Compound, Symmetry, Method, Transverse speed of sound in a polycrystal [km/s], Elastic Debye temperature [K]
Mg6STe3Se2, C2/m, N12, 2.906, 340.6
monoclinic Zn8S6TeSe, Pm, SevenNet-0 (machine-learned potential), 2.335, 279.6
tetragonal Fe2Rh8Zn2SnPb3, I4/mmm, MACE-MPA-0 (machine-learned potential), 1.758, 235.2
monoclinic ZnCd5S5Se, P2, Stillinger-Weber (force field), 2.770, 315.5
cubic Sr6N2BiSb, Fm-3m, PET-MAD-S 1.6 (machine-learned potential), 2.674, 288.9
monoclinic Ba2CuAuAs2, C2/m, MACE-MPA-0 (machine-learned potential), 2.127, 233.9
triclinic SnPbSi8Ge8C2, P1, PET-OMat-S (machine-learned potential), 3.100, 373.7
monoclinic Co6NiAgCu4, Cm, MACE-MPA-0 (machine-learned potential), 2.776, 404.1
monoclinic Co2Zr2TiGe4, Cm, PET-OMat-S (machine-learned potential), 2.841, 375.5
tetragonal Zr4TaNbSi4, P4/m, SevenNet-l3i5 (machine-learned potential), 3.175, 404.1
triclinic CoNi3Pt4, P1, EAM (force field), 1.831, 264.1
ZnHgSSe, Cc, Stillinger-Weber (force field), 2.039, 236.2